Calculated properties

gaseous Ni(O2CH)2, name: bis(formato)nickel by ωB97M-V//ωB97X-D3(BJ) (remark: not checked against measurements; a ground state's spin is unsure) → vertical ionization potential 10.87 eV, adiabatic ionization potential 9.89 eV, vertical electron affinity 1.10 eV, EA (adiabatic) 1.94 eV
gas-phase dissociation PH2(OiPr) → PH(OiPr) + H by CCSD(T)//ωB97X-D3(BJ) (remark: not checked against measurements) → bond dissociation energy at 0 K 3.26 eV